Simulation summary

Compound & Case & Functional & Remark & Energy of the most energetic Mg recoil in the target [eV] & Energy of the most energetic O recoil in the target [eV] \\
\hline
bare MgO(100) & one impact of a neutral 25 eV Ar atom, incident along the normal, on a line that passes 0.62 Å from O at the top and 1.48 Å from Mg at the top, slab at 0 K & r2SCAN molecular dynamics & the total energy wasn't well conserved; one trajectory, not a mean & 3.41 & 6.14 \\